Computed values

CoRuCl6 [R3]
functional: r2SCAN+U+rVV10
maximum local moment m_max: 2.63 Bohr magnetons
saturation magnetization: 0.06 T